Computed values

Formula	Symmetry	Case	Theory	Quadrupolar coupling constant of ⁹¹Zr [MHz]	Voronoi spin population of the atom [electrons]
HfZrO$_{4}$	Pc, monoclinic	pair made of a N substitutional on O and an Y substitutional on Hf, polar orthorhombic phase, Hf and Zr in alternate (001) planes, charge +3, spin 1/2, on the O site with 2 Hf and 1 Zr at a mean 2.11 Å, about C1 symmetry, nucleus: Zr with 6 O at 1.99 to 2.24 Å and 1 N at 2.26 Å, 2.26 Å from the atom with the most spin	DD-PBE0 on HSE06 geometries	55.3	0.020